DFT results

SrFe2S4 (space group I4/m) by LDA+U -> highest spin moment of any atom 3.733 Bohr magnetons